Calculated properties

According to PBEsol, a (101) film of Sc5Cu4Al (about 13 Å thick ({510} on the underlying cubic axes), with Ag for the outermost Cu) has a nearest-neighbor distance averaged over all atoms of 2.734 Å, a thickness d from the bottommost to the topmost atom of 12.11 Å and a minimum distance d$_{min}$ from a substitution site to any atom in the rest of the slab of 2.797 Å.
At the OFR2 level, a Cd$_\text{Ag}$ center (site 3 of 3) in Ag$_6$Zn$_6$Sn (C2/m) (substitution level 1/12) (remark: doubtful: it includes the strain energy of another functional's geometry) shows an energy of substitution of 0.00 eV.
According to r²SCAN+D3(BJ), a Zn$_\text{Sb}$ center in a sheet of SbBO$_3$ (substitution level 1/6) (remark: doubtful) has a VBM depth below vacuum of 6.04 eV.
According to HSE12s, TiCoSi (P$\bar{6}$2m) (remark: doubtful: the average over energy may be far from the value at the Fermi level itself, and can even change the other way) has a DOS near E$_F$ (about ±0.4 eV) of 0.319 states/eV per atom.
According to LDA, the (1 1 0) facet of δ-LiAlO$_2$ (6.9 Å thick layer) has a VBM depth below vacuum of 5.83 eV.
At the r²SCAN+D3(BJ) level, a neutral v$_\text{Cl}$ center in tetragonal BiOCl (P4/nmm) (24-atom host supercell, chemical potentials taken from the elemental phases) shows a defect formation enthalpy ΔH$_f$ of 3.82 eV.
According to optPBE-vdW, MoVTe$_4$ (P$\bar{3}$m1) has a largest atomic spin magnetic moment of 1.030 μB.
According to PBEsol, a Pb$_\text{Au}$ center in RbKAuP (P2$_1$/m) (substitution level 1/8) has a theoretical electronic gap between occupied and empty levels of 0.000 eV.
At the r²SCAN-L level, a neutral v$_\text{P}$ center in Bi$_3$PS$_3$ (P2$_1$/m) (28 atoms per supercell) shows a theoretical electronic gap between occupied and empty levels of 0.000 eV.
According to DD-r²SCANH, In$_2$CrO$_6$ (I$\bar{4}$2m) has a theoretical electronic band gap of 3.51 eV.
At the r2SCAN level, TlCsI4 (P21/c) shows a cell parameter a of 7.466 Å, a b-axis length of 19.05 Å, a c of 8.671 Å and an angle β between the conventional lattice vectors a and c of 105.3 deg.
According to r2SCAN, Ti$_5$MoSi$_4$ (P4/m) has a DOS near E$_F$ (about ±0.4 eV) of 0.518 states/eV per atom.
According to r²SCAN+SOC, the (0 1 0) facet of HfNb$_{11}$ (Cmmm) (20.9 Å thick layer) has a DOS near E$_F$ (about ±0.2 eV) of 1.379 states/eV per atom.
According to LDA, the (100) surface of ScFeCo2Sb2 (Pmn21) (8.3 Å film) (remark: doubtful: it includes the strain energy of another functional's geometry) has a surface energy per unit area of 1.85 J/m2.
At the r²SCAN+rVV10 level, a 2D slab of 1T-Ta$_2$CS$_2$ (P$\bar{3}$m1) (thickness 1 layer) shows a workfunction of 5.53 eV.
According to HSE06, neutral La on the Tl site (site 1 of 2) in Tl$_{2}$ScLaSe$_{4}$ (P2/m, No. 10) (32-atom simulation cell, with respect to the elemental phases) (remark: doubtful: it includes the strain energy of another functional's geometry) has a defect formation enthalpy ΔH$_f$ of -0.86 eV.
At the PBEsol+D3 level, the (1 1 0) facet of KAg$_3$Te$_2$ (C2/m) (8.6 Å thick layer) shows a conduction band minimum below the vacuum level of 2.98 eV.
At the HSE06 level, Sr$_2$PdAg$_3$Ga$_4$ (P$\bar{4}$m2) shows an atomic volume of 21.8 Å³ per atom.
According to r2SCAN, Ca$_2$ScPt$_7$P$_3$ (I$\bar{4}$m2) has a cell parameter a of 4.040 Å and a c of 27.15 Å.
According to WC, the (11$\bar{2}$0) facet of GaB$_3$N$_3$P (P3m1) (7.2 Å thick layer) has a conduction band minimum below the vacuum level of 3.97 eV.
At the r2SCAN level, the (10$\bar{1}$0) facet of La$_3$FeGa$_3$Ge$_2$ (P$\bar{6}$2m) (12.3 Å thick layer) shows a surface energy per unit area of 0.85 J/m2.
At the PET-OMAD-S (machine-learned potential) level, Pd$_2$ZnSi$_2$ (C2/m) shows a Hill shear modulus of 43.83 GPa, an E$_{VRH}$ of 118.4 GPa, a Poisson's ratio (Voigt–Reuss–Hill average) of 0.350, a polycrystalline P-wave velocity of 5.191 km s⁻¹, a transverse sound velocity v$_t$ of the polycrystalline aggregate of 2.491 km s⁻¹ and a θ$_D$ from the mean sound velocity of 332.9 K.
According to MACE-MPA-0 (machine-learned potential), ordered Ba$_{0.25}$Ca$_{0.75}$Se (P4/mmm) has a Hill shear modulus of 28.24 GPa, an E$_{VRH}$ of 69.55 GPa, a second-order elastic constant C$_{11}$ of 78.07 GPa, a second-order elastic constant C$_{12}$ of 31.57 GPa, a second-order elastic constant C$_{13}$ of 18.28 GPa and a second-order elastic constant C$_{33}$ of 95.75 GPa.
According to HSE06, a Ni$_\text{Fe}$ center (16-fold site) in HfFe$_5$ (F$\bar{4}$3m) (substitution level 1/20) (remark: doubtful: it includes the strain energy of another functional's geometry) has an energy of substitution of 0.67 eV.
At the PBEsol level, the (0 0 1) facet of Ta$_2$Cr (I4/mmm) (9.7 Å thick layer) shows a workfunction of 4.23 eV.
According to HSE06, the (11$\bar{2}$0) facet of LaAuO (R$\bar{3}$m) (10.1 Å thick layer) has a theoretical direct band gap of 1.451 eV.
According to PBEsol, B substituting for N in CaNiN (P42/mmc) (1 in 8) has an energy of substitution of 2.70 eV.
At the r2SCAN level, Ru$_2$Zn$_{11}$In (Pmma) (middle pair) shows a DOS near E$_F$ (about ±0.4 eV) of 0.354 states/eV per atom and an E$_{int}$ of the pair (< 0 for attraction) of -0.097 eV.
According to PBEsol+SOC, the (110) surface of PuSb2 (Cmce) (6.5 Å film) has a DOS near E$_F$ (about ±0.4 eV) of 2.038 states/eV per atom, a largest atomic spin magnetic moment of 4.764 μB and a maximum absolute m$_{orb}$ over all atomic sites of 2.891 μB.
According to r²SCAN+SOC, the (1 1 0) facet of Pd$_3$Se (Cmcm) (9.1 Å thick layer) (remark: doubtful: it includes the strain energy of another functional's geometry) has a surface energy per unit area of 1.10 J/m2.
According to r2SCAN, Cs$_2$AgAs (Cmcm) (remark: doubtful) has an electron effective mass of 0.41 m_0.
At the r2SCAN level, ordered Ba$_{0.5}$Sr$_{0.5}$TiSn$_2$O$_6$ (I4mm) shows a ΔH$_f$ of -2.44 eV atom⁻¹.